Simulation summary

Boltzmann equation in r2SCAN+U, with Mg's mass set to 54.9 run on MgCr2O4 (Fd-3m), temperature: 300, mass of: Mg, mass: 54.9 (remark: without scattering by spins) finished: lattice thermal conductivity along b at 300 K by the Boltzmann equation in r2SCAN+U, with one element's mass changed = 51.63 W/(m K), lattice thermal conductivity along c at 300 K by the Boltzmann equation in r2SCAN+U, with one element's mass changed = 51.63 W/(m K)